DFT results

| Formula | Space group | Case | Functional | Result |
|---|---|---|---|---|
| ZrVCSi | P3̄m1, no. 164 | on the lattice of TiVCSi | rSCAN | mean density of states in a window of roughly ±0.2 eV centred on E_F 0.378 states/eV per atom |
| ScCdNi4 | F-43m | - | LDA | mean density of states in a window of roughly ±0.2 eV centred on E_F 0.643 states/eV per atom |
| Al₂Ru intermetallic | Pmmm, no. 47 | - | r2SCAN+D3(BJ)-ATM+SOC | mean density of states in a window of roughly ±0.2 eV centred on E_F 0.176 states/eV per atom |
| ScTi₂InC (scandium titanium indium carbide) | P4/mmm, no. 123 | - | WC | mean density of states in a window of roughly ±0.2 eV centred on E_F 0.681 states/eV per atom |
| In3Se2S2 | C2/m | -1.5% biaxial strain in the (001) plane | SG4 | mean density of states in a window of roughly ±0.2 eV centred on E_F 0.193 states/eV per atom |
| MgLaPt₂P₂ (magnesium lanthanum platinum phosphide) | P3̄m1, no. 164 | on the lattice of MgLaNi2P2 | r2SCAN | mean density of states in a window of roughly ±0.2 eV centred on E_F 0.327 states/eV per atom |
| ZnInF6 | R-3 | +3.6% shear strain between [0001] and [1-100] | PBEsol | mean density of states in a window of roughly ±0.2 eV centred on E_F 0.963 states/eV per atom; E_strain 1.881 meV per atom; τ 1.202 GPa |
| dimolybdenum nitride (Mo₂N) | R3̄m, no. 166 | - | HSE06 | mean density of states in a window of roughly ±0.2 eV centred on E_F 0.387 states/eV per atom; mean carrier speed at the Fermi energy 4.993 10⁵ m/s |
| KDyTe₂ (potassium dysprosium telluride) | R3̄m, no. 166 | - | BEEF-vdW | mean density of states in a window of roughly ±0.2 eV centred on E_F 1.754 states/eV per atom; mean carrier speed at the Fermi energy 0.735 10⁵ m/s; spin polarization near the Fermi level -85.25 %; maximum spin magnetic moment on a single atom 4.580 μB |
| nickel disilicide (NiSi₂) | Fm3̄m, no. 225 | +2.25% shear strain between [110] and [001] | optB88-vdW | mean density of states in a window of roughly ±0.2 eV centred on E_F 0.307 states/eV per atom; mean carrier speed at the Fermi energy 6.967 10⁵ m/s; E_strain 1.039 meV per atom; τ 1.210 GPa |
| MoCo₂ intermetallic | Immm, no. 71 | - | r2SCAN | mean density of states in a window of roughly ±0.2 eV centred on E_F 0.851 states/eV per atom; mean carrier speed at the Fermi energy 3.390 10⁵ m/s; spin polarization near the Fermi level -42.27 %; maximum spin magnetic moment on a single atom 1.384 μB |
| Pd₂B (palladium boride) | Pnnm, no. 58 | -1% uniaxial strain along [001] | HSEsol | mean density of states in a window of roughly ±0.2 eV centred on E_F 0.202 states/eV per atom; E_strain 0.566 meV per atom; uniaxial tensile stress (negative in compression) -1.831 GPa |
| strontium diazenide (SrN₂) | I4/mmm, no. 139 | - | r2SCAN | mean density of states in a window of roughly ±0.2 eV centred on E_F 0.496 states/eV per atom; mean carrier speed at the Fermi energy 5.251 10⁵ m/s; isotropically averaged Drude plasma energy 5.097 eV; in-plane Drude plasma frequency 4.247 eV; c-axis Drude plasma frequency 6.469 eV; ρ_0λ averaged over transport directions 11.09 10⁻¹⁶ Ω m² |
| La6Cu3Ni | Amm2 | - | HSE12s+SOC | mean density of states in a window of roughly ±0.2 eV centred on E_F 0.899 states/eV per atom |
| ScInZr₂C₄ (scandium indium zirconium carbide) | Cmmm, no. 65 | on the lattice of ScInZr2N4 | HSE06 | mean density of states in a window of roughly ±0.2 eV centred on E_F 0.419 states/eV per atom |
| MoSi2-type Ti₂Pd | I4/mmm, no. 139 | - | r2SCAN-L | mean density of states in a window of roughly ±0.2 eV centred on E_F 0.652 states/eV per atom; mean carrier speed at the Fermi energy 4.087 10⁵ m/s |
| V₃C₂N | Immm, no. 71 | +1.5% biaxial strain in the (001) plane | HSE06 | mean density of states in a window of roughly ±0.2 eV centred on E_F 0.431 states/eV per atom |
| Ti₃Co₂In₃ intermetallic | P6̄2m, no. 189 | on the lattice of Zr3Co2In3 | r2SCAN | mean density of states in a window of roughly ±0.2 eV centred on E_F 0.634 states/eV per atom |
| BaTi2N3 | Immm | - | PBEsol | mean density of states in a window of roughly ±0.2 eV centred on E_F 0.360 states/eV per atom; arithmetic mean of the Voigt and Reuss shear moduli 88.94 GPa; isotropic Young's modulus in the Voigt–Reuss–Hill (VRH) scheme 228.1 GPa; isotropically averaged Drude plasma energy 3.198 eV; ρ_0λ averaged over transport directions 18.89 10⁻¹⁶ Ω m²; ν_VRH 0.282 |
| Mg₃Ti₂Ru intermetallic | P4/mmm, no. 123 | on the lattice of Mg3Sc2Ru | LDA | mean density of states in a window of roughly ±0.2 eV centred on E_F 1.040 states/eV per atom |
| Cu3AsS4 | I-42m | - | SCAN+rVV10 | mean density of states in a window of roughly ±0.2 eV centred on E_F 0.089 states/eV per atom |
| Ta2Ge3 | I4/mmm | - | PBEsol | mean density of states in a window of roughly ±0.2 eV centred on E_F 0.444 states/eV per atom; isotropically averaged Drude plasma energy 4.464 eV; in-plane Drude plasma frequency 3.713 eV; c-axis Drude plasma frequency 5.676 eV; ρ_0λ averaged over transport directions 14.64 10⁻¹⁶ Ω m²; basal-plane ρλ 19.45 10⁻¹⁶ Ω m² |
| V₂Ru₃ intermetallic | I4/mmm, no. 139 | - | r2SCAN-L | mean density of states in a window of roughly ±0.2 eV centred on E_F 0.834 states/eV per atom |
| Ta₃V intermetallic | P2/m, no. 10 | - | r2SCAN | mean density of states in a window of roughly ±0.2 eV centred on E_F 1.435 states/eV per atom; mean carrier speed at the Fermi energy 3.724 10⁵ m/s; isotropically averaged Drude plasma energy 7.219 eV; ρ_0λ averaged over transport directions 4.922 10⁻¹⁶ Ω m² |
| Ag₃CuIn₂ intermetallic | Pm, no. 6 | +2.25% shear strain between [001] and [010] | PBEsol | mean density of states in a window of roughly ±0.2 eV centred on E_F 0.266 states/eV per atom; E_strain 1.104 meV per atom; τ 0.801 GPa |
| Nb₃Co₄Zn intermetallic | R3̄m, no. 166 | - | r2SCAN | mean density of states in a window of roughly ±0.2 eV centred on E_F 0.463 states/eV per atom; spin polarization near the Fermi level 88.59 %; maximum spin magnetic moment on a single atom 1.528 μB |
| CaVB₄ (calcium vanadium boride) | P6/mmm, no. 191 | on the lattice of CaNbB4 | WC | mean density of states in a window of roughly ±0.2 eV centred on E_F 0.424 states/eV per atom |
| LaPd₂Si (lanthanum palladium silicide) | R3̄m, no. 166 | - | PBEsol | mean density of states in a window of roughly ±0.2 eV centred on E_F 0.514 states/eV per atom; mean carrier speed at the Fermi energy 5.744 10⁵ m/s; arithmetic mean of the Voigt and Reuss shear moduli 27.97 GPa; isotropic Young's modulus in the Voigt–Reuss–Hill (VRH) scheme 77.23 GPa; elastic tensor component C11 170.3 GPa; elastic tensor component C12 87.92 GPa |
| PbSi₂Ge₃ | Imm2, no. 44 | - | v2-sregTM | mean density of states in a window of roughly ±0.2 eV centred on E_F 0.049 states/eV per atom |
| ScTaAl₄ intermetallic | F4̄3m, no. 216 | - | optB88-vdW | mean density of states in a window of roughly ±0.2 eV centred on E_F 0.278 states/eV per atom |
| TaPt₄ intermetallic | I4/m, no. 87 | - | r2SCAN | mean density of states in a window of roughly ±0.2 eV centred on E_F 0.984 states/eV per atom |
| Mo2MnVPt4 | Cmmm | on the lattice of Ta2MnVPt4 | AM05 | mean density of states in a window of roughly ±0.2 eV centred on E_F 0.889 states/eV per atom; spin polarization near the Fermi level 6.78 %; maximum spin magnetic moment on a single atom 3.093 μB |